First-principles data

rev-vdW-DF2 predicts that WAg (space group Pmma) has a density of electronic states g(E) within roughly 0.2 eV on either side of the Fermi level of 0.723 states/eV per atom and an avg. Fermi velocity vF of 4.314 10⁵ m/s.
DFT (PBE) predicts that Ti3IrSi4 (space group Pm) (-0.75% [100] uniaxial strain) has a density of electronic states g(E) within roughly 0.2 eV on either side of the Fermi level of 0.568 states/eV per atom.
r2SCAN meta-GGA predicts that Hf2ZrNbN4 (space group Cmmm) has a density of electronic states g(E) within roughly 0.2 eV on either side of the Fermi level of 0.361 states/eV per atom.
DFT-LDA gives MnSi2 (space group I4/mcm) a density of electronic states g(E) within roughly 0.2 eV on either side of the Fermi level of 0.592 states/eV per atom, a shear modulus (VRH average) of 127.0 GPa, a polycrystalline Young's modulus (Hill) of 315.4 GPa, a single-crystal elastic constant C11 of 414.3 GPa, a single-crystal elastic constant C12 of 99.48 GPa and a single-crystal elastic constant C13 of 102.1 GPa.
r2SCAN meta-GGA gives MgAu3 (space group Pm-3m) a density of electronic states g(E) within roughly 0.2 eV on either side of the Fermi level of 0.305 states/eV per atom.
PBE+D4 predicts that SrIn2Ag (space group P4/mmm) has a density of electronic states g(E) within roughly 0.2 eV on either side of the Fermi level of 0.363 states/eV per atom and an avg. Fermi velocity vF of 6.922 10⁵ m/s.
DFT (PBE) gives fluorite HfH2 (space group Fm-3m) a density of electronic states g(E) within roughly 0.2 eV on either side of the Fermi level of 0.414 states/eV per atom and an avg. Fermi velocity vF of 2.792 10⁵ m/s.
DFT (PBEsol) gives TaWMo2C4 (space group P-6m2) (-3% [1-100] uniaxial strain) a density of electronic states g(E) within roughly 0.2 eV on either side of the Fermi level of 0.309 states/eV per atom, a strain-induced change in total energy of 4.799 meV atom⁻¹ and a σ_uniaxial (tensile > 0) of -4.116 GPa.